| Compound | System | Theory | Remark | Transition-state level on the energy profile, with the gas-phase reactant as zero [eV] |
|---|---|---|---|---|
| reaction Mo(CH2CHCH2)Cp(CO)2* → MoCp(CO)2* + CH2CHCH2* on Mo(110) precovered with 9.1 CO per nm² | 1.75 nm² of surface per periodic cell | r2SCAN+rVV10//rev-vdW-DF2 | the same calculation in rev-vdW-DF2 missed its lab check on clean surfaces' barriers; the barrier may be far too high, as the path may not begin at the reactant's lowest pose; any barrier to entering the layer is left out | -2.30 |
| SiH₂Cl₂(ads) → SiHCl₂(ads) + H(ads) on Me-amd-precovered (3.2 nm⁻²) Co/Si-terminated CoSi(100) | 1.56 nm² cell, Me-amd: N,N'-dimethylacetamidinate | r2SCAN+rVV10//rev-vdW-DF2 | the same calculation in rev-vdW-DF2 missed its lab check on clean surfaces' barriers; the layer has a lower arrangement that the search missed; any barrier to entering the layer is left out; only an estimate, as no saddle converged; the slab's lower magnetic state isn't used; the top lies below the separated reactants or products | -0.76 |